First-principles data

When trigonal CaMn$_{2}$PAs in P3m1 is calculated with PBE, the elastic constant C33 is 118.9 GPa and the elastic constant C44 is 47.01 GPa.

We ran MACE-MPA-0 (machine-learned potential) on rhombohedral ordered Cd$_{0.5}$Zn$_{0.5}$SiO$_{3}$ in R3 and found that its shear modulus (Hill average) is 54.86 GPa, its Young's modulus (Hill average) is 140.2 GPa, its elastic constant C11 is 337.2 GPa, its elastic constant C12 is 132.3 GPa, its elastic constant C13 is 36.86 GPa and its elastic constant C33 is 91.23 GPa.

We ran PET-MAD-S 1.6 (machine-learned potential) on tetragonal RuCoNiSi$_{6}$ in I4mm (under 4.5 GPa) and found that its volume is 13.1 Å³ per atom.

We ran SevenNet-l3i5 (machine-learned potential) on CuAu-ordered GaAlAs2 in P-4m2 and found that its lowest optical phonon at the zone centre (negative if imaginary) is 94.15 cm⁻¹.

When tetragonal Cr$_{3}$Ni$_{9}$Al$_{4}$ in P4/mmm is calculated with PBE, the net magnetic moment is 0.68 μB per atom.

We ran rigid-ion Morse (force field) on Mg2ZnO3 in P-3m1 (+2% uniaxial strain along [0001]) and found that its energy relative to the unstrained cell is 3.222 meV/atom and its uniaxial stress, positive in tension is 5.567 GPa.

When Li2Ga in P63/mmc (on the lattice of Ti2Ga) is calculated with LDA, the density of states within about 0.2 eV of the Fermi level is 0.351 states/eV per atom.

We ran MACE-MPA-0 (machine-learned potential) on CuS in P42/mmc and found that its bulk modulus is 71 GPa.

We ran PBE on CuZnS2 in P-4m2 and found that its volume is 19.0 Å³ per atom.

We ran LDA on tetragonal ordered Hf$_{0.75}$Ti$_{0.25}$O$_{2}$ in P$\bar{4}$m2 and found that its volume is 10.3 Å³ per atom.

When orthorhombic Cs$_{2}$AgAuI$_{3}$Cl$_{3}$ in Amm2 (Amm2 configuration, 67% heteroatomic pairs) is calculated with r2SCAN (remark: doubtful: it includes the strain energy of another functional's geometry), the energy relative to the Fmm2 order is -5.917 meV/atom.

We ran r2SCAN on novgorodovaite (CaCH$_{2}$O$_{3}$Cl) ((001) biaxial strain, ε = -1%) and found that its longest distance from Ca to its first shell of neighbours is 2.483 Å and its strain normal to the (001) plane is 0.815 %.